MoTe2 grown at 800 °C (anion share 0.3) with Nb at a doping level of 10^20.6 cm⁻³ / our DFT code (r2SCAN) / log10 of the holes per cm³: 20.60 / acceptor level: 0.0649 eV / supersaturation: -0.220 eV
phosphorus-doped ZnTe containing 10 mol% CdTe, with a dopant concentration of 10^16.65 cm⁻³, after growth in 10^0 bar of hydrogen at 800 °C and anion share 0.2 / VASP (PBEsol with hybrid band edges) / log10 of the holes per cm³: 16.68 / acceptor level: 0.0452 eV / log10 of the solubility per cm³: 18.88 / supersaturation: -0.930 eV